DFT results

| Crystal | Space group | System | Method | Remark | Result |
|---|---|---|---|---|---|
| diamond (carbon) | - | vacancy–sulfur complex (V_C–S_C), total magnetization (μB): 1 for q = -1, 0 for q = -2 | r²SCAN | such barriers missed their lab check, and real ones can be far lower | classical barrier for electron capture at charge state -1 (configuration-coordinate diagram) 0.06 eV; non-radiative electron-capture barrier by Marcus theory, starting from charge state -1 0.06 eV |
| ruthenium aluminide | Pm-3m | P on Al's site near Al on Ru's site | r²SCAN | - | distance from the P defect atom to the nearest Al site of the perfect lattice 0.24 Å |
| Ru(0001) with hcp-site O at one-quarter-monolayer coverage in a (2×2) arrangement | - | band of the Mo-O stretch of O bonded to Mo and two Ru (one mode per cell) at the reacting site after the step MoO2Cl2 → MoO2Cl* + Cl*, supercell cross-section 1.0 nm² | rev-vdW-DF2 | not checked against measurements; the product may have lower forms | IR band intensity per simulation cell (electric field along the surface normal) 2.3 km/mol |
| amorphous indium gallium zinc oxide with an atomic ratio of In:Ga:Zn = 4:2:3 | - | Zn atom (with a share of the trapped electrons; neighbours O at 1.94 and 2.05 Å; H at 1.69 Å; nearest metal Ga at 2.46 Å; 1.45 Å from the defect) at an O vacancy with one H 2.2 Å away (charge -1; as H on metal; the missing O was bonded to 1 In, 1 Ga and 2 Zn; the metals nearest to the vacant site are Zn at 1.4 Å, Ga at 1.5 Å, Zn at 2.0 Å, In at 2.4 Å and Zn at 3.4 Å) | LAK on r²SCAN geometries | such values missed their lab check; a learned potential made the glass; it may ionize in a larger cell; metals trap two of the electrons, and in HSE06 such forms are almost never as stable as charge +1 | zinc-67 quadrupolar coupling C_Q 11.3 MHz; electric field gradient asymmetry parameter 0.60 |
| AlSb (F-43m) with Ge on 3.12% of the Sb sites (5.4×10²⁰ cm⁻³) | - | periodic array of neutral dopants, at the undoped r2SCAN+rVV10 lattice, no spin-orbit coupling | HSE06 on r²SCAN geometries | this method missed its lab check | hole conductivity effective mass 0.412 m_0; ωp (unscreened) 1.34 eV |
| amorphous indium gallium oxide with an atomic In:Ga ratio of 2:1 | - | O atom (bonded to 2 In and 1 Ga; 3.08 Å from the defect) at an O vacancy (charge +2; the missing O was bonded to 2 In and 1 Ga; nearest metals Ga at 2.6 Å, In at 2.6 Å, In at 2.8 Å, In at 3.2 Å and In at 3.4 Å) | r²SCAN | not checked against measurements; a learned potential made the glass; includes a lasting rearrangement of the glass; without the cell's charged background, about 0.2 eV higher per unit of positive charge; with the core hole its sign may differ | initial-state oxygen 1s core-electron binding energy minus its mean value in the film without defects 0.01 eV; initial-state contribution to the O 1s binding energy shift, referenced to the same atom with no defect present 0.36 eV |
| atomic O on the TiN(100) surface | - | 1.4 O atoms/nm², most stable site | RPBE on rescaled rev-vdW-DF2 geometries | the same calculation in rev-vdW-DF2 missed its lab check on pure metals | E_ads(O) vs. H2O(g) − H2(g) (exothermic if < 0) -0.45 eV |
| wurtzite zinc oxide | - | sulfur–nitrogen complex (S_O–N_O), charge +2, spin 1/2, about C1 symmetry, nucleus: N with 1 S at 1.67 Å and 3 Zn at 2.05 to 2.09 Å, part of the defect and with the most spin | HSE | - | a_iso(¹⁴N) 16.6 MHz; nitrogen-14 anisotropic hyperfine parameter (A∥ − a)/2 22.2 MHz; CQ(¹⁴N) -4.93 MHz; asymmetry parameter η 0.28; N↑ − N↓ in the atom's Voronoi cell 0.421 electrons; site-projected net spin of s character (PAW sphere) 0.011 electrons |
| h-boron nitride | P63/mmc | beryllium–aluminum complex (Be_B–Al_B), at the measured lattice, charge +1, spin 1, about C1 symmetry, nucleus: N with 2 B at 1.42 Å and 1 Be at 1.55 Å, 2.54 Å from the atom with the most spin | DD-PBE0 on HSE06 geometries | - | a_iso(¹⁴N) 5.47 MHz; nitrogen-14 anisotropic hyperfine parameter (A∥ − a)/2 3.15 MHz; CQ(¹⁴N) -1.83 MHz; N↑ − N↓ in the atom's Voronoi cell 0.128 electrons |
| amorphous HfO2 surface with F at an areal density of 6.7 atoms/nm² | - | surface Hf atom (bonded to 3 O and 3 F, and to O of the adsorbate; 2.7 Å below the adsorbate-free surface's top heavy atom) beside intact adsorbed MoO2Cl2, surface coverage 0.84 nm⁻² | HSE06 ΔSCF on r²SCAN+rVV10 geometries | its lab check passed, but had no case like this; one small patch, and a learned potential made the glass; the surface is metastable, as it has a lower form; its calibration, in a metal, may not carry over; at best metastable, as a reacted form is lower; less sure for a transition metal in a compound | Hf 4f7/2 BE (vs. E_vac of the adsorbate-free surface, one-point calibration to experiment) 22.64 eV |
| bilayer of GaSe-type GaInS2 (S-Ga-In-S from the bottom) on SnS2 sliding from AbC AbbA to AbC BccB stacking | - | stacking written from the bottom layer up, anion sites capitalized, lattice mismatch fully accommodated by strain | DFT-LDA | not checked against measurements | peak interlayer shear stress (out of AbC AbbA stacking) 430 MPa |
| MoC | P-6m2 | Ge migration by the vacancy mechanism, on C's site, paired with a vacancy of C | PBEsol on r²SCAN geometries | not checked against measurements; activation energies built on it missed their lab check | migration barrier within the (001) plane 2.71 eV; upper bound on the migration barrier for three-dimensional diffusion 5.26 eV; highest saddle-point energy for solute jumps, relative to the most stable solute–vacancy pair 2.44 eV |
| extra Co atom in organosilicate glass (SiCOH) with CH2 as a quarter of its bridges | - | q = +2, average of the lowest-energy sites of the cells | r²SCAN | this method missed its lab check; the glass is a bond-switching model | nearest-neighbor distance of Co 1.98 Å |
| α-cristobalite SiO2(101) with 4.9 single silanols per nm² | - | band of the O-H stretch of weakly hydrogen-bonded OH bonded to Si (one mode per cell) at the reacting site after the step O-HfI3* + H → O-HfI2* + HI (earlier: HfI4 binds at O-H and loses I as HI), 1.6 nm² cell | r²SCAN+rVV10 | the product may have lower forms | average length of the stretching bonds 0.973 Å; bond-parallel Cartesian force constant k∥ between the two bonded atoms 43.3 eV/Å²; HB length (H...I) 2.61 Å |
| amorphous indium gallium zinc oxide with an atomic ratio of In:Ga:Zn = 2:1:3 | - | O atom (of a hydroxyl; neighbours Zn at 2.05 Å (which has 4 O), In at 2.20 Å (6 O), In at 2.50 Å (6 O); H at 0.970 Å; 0.97 Å from the defect) at interstitial H (charge +1; as a hydroxyl; nearest metals Zn at 2.4 Å, In at 2.5 Å, Zn at 2.7 Å, In at 2.7 Å and Ga at 3.0 Å) | r²SCAN | such values missed their lab check; a learned potential made the glass; includes a lasting rearrangement of the glass | C_Q(¹⁷O) -6.13 MHz; electric field gradient asymmetry parameter 0.19 |
| Rh(hfac)(CO)2* → Rh(hfac)(CO)* + CO* on Rh(111) with 11.4 Al atoms nm⁻² preadsorbed | - | 1.57 nm² cell, hfac: hexafluoroacetylacetonate | rev-vdW-DF2 | this method missed its lab check on clean surfaces' barriers; the layer has a lower arrangement that the search missed; the surface itself rearranges; the search may have missed a lower arrangement of the layer | TS energy vs. gas-phase reactant -4.79 eV |